Calculated properties

CaFeO2Br (P4mm) was studied in r2SCAN linear response, Monte Carlo, where its T_N (linear response) equals 528 K.
Within r2SCAN linear response, Monte Carlo, Fe1 O2 Tl1 (No. 155) is found to have a T_N (linear response) of 961 K.